{"compound": "Ag2O3", "space_group": "Fdd2", "measured": "density = 7.084 g/cm³", "method": "HSEsol", "calculated direct gap Eg^dir [eV]": 2.16, "calculated E_gap with SO coupling [eV]": 1.89, "ρ [g/cm^3]": 7.21, "energy relative to competing phases [meV atom⁻¹]": 230}
{"compound": "AuCd11Hg12O24", "space_group": "C2/m", "method": "r2SCAN", "ρ [g/cm^3]": 9.31, "energy relative to competing phases [meV atom⁻¹]": 32, "atomisation energy per atom [eV atom⁻¹]": 2.63, "D(EF) [per eV per atom]": 0.04}